BaScCuSe3 (010) surface (P2_1/m), film thickness 8.0 Å by r²SCAN -> computed smallest direct gap 1.889 eV
HgZn2SSe2 (Imm2) by HISS -> computed smallest direct gap 1.771 eV, hole mass (harmonic mean over directions) 0.305 m_e
MgTl2SiSe4 (I-42m) by AM05 -> energy of formation -0.68 eV per atom
BaCaBiBr (R-3m), neutral Br antisite on the Bi site (Br_Bi), 32-atom supercell, referenced to the pure elements by r2SCAN+D3(BJ)-ATM -> defect formation energy 0.75 eV